Computed values

AlIrMo, thin film exposing the (001) face, about 11 Å thick ({10-10} on the underlying hexagonal axes), with Cu for the outermost Al
functional: r2SCAN
work function φ: 5.23 eV

GaLaNi2(11-20) (R-3m, #166), 12.4 Å film
functional: MS-B86bl
work function φ: 3.36 eV